Simulation summary

When CMgScZr2 (P4/mmm, tetragonal) is calculated with DFT-r2SCAN, the C11 is 256 GPa, the C12 is 51.8 GPa, the C13 is 47.7 GPa, the C33 is 205 GPa, the C44 is 80.8 GPa and the C66 is 79.1 GPa.
When Ge2In3IrMg3 (P-62m, hexagonal) is calculated with DFT-r2SCAN, the volume is 20.4 Å³/atom.
We ran r2SCAN+rVV10 on BaBi3Ir (Pmn21, orthorhombic) and found that its unscreened free-electron (Drude) plasma energy is 2.86 eV, its lowest bare plasma energy over all polarisations is 2.58 eV, its lowest plasmon energy ħω_pl is 11.43 eV, its solar-weighted absorptance of an optically thick sample is 47 %, its luminous transmittance of a 10 nm thick film is 25 % and its hyperbolic spectral bandwidth Δ(ħω) is 0.00 eV.
We ran DFT-r2SCAN on CoNb2Zn3 (P63/mmc, hexagonal) and found that its theoretical band gap Eg is 0.00 eV.
When Au5Ga (Cmmm, orthorhombic) is calculated with DFT-r2SCAN, the D(EF) with spin-orbit interaction is 0.29 per eV per atom.
When LiNpO6V (P-1, triclinic) is calculated with r2SCAN shifted to the HSE06 gap, the principal refractive index at 589 nm (16° from b) is 1.93, the 589 nm refractive index along an indicatrix axis inclined at 26° to a is 1.95 and the n(589 nm) at 24° from c is 1.99.
We ran DFT-r2SCAN on LaGdTl6 (P4/mmm) and found that its mean Bader atomic volume of lanthanum is 24.1 Å³, its mean Bader atomic volume of gadolinium is 20.5 Å³ and its mean Bader atomic volume of thallium is 29.6 Å³.
When AsRhSr2 (P21/m, monoclinic) is calculated with r2SCAN+rVV10, the reflectance at a wavelength of 450 nm is 37 %, the reflectance at a wavelength of 550 nm is 44 %, the reflectance at a wavelength of 633 nm is 45 % and the reflectance at a wavelength of 650 nm is 46 %.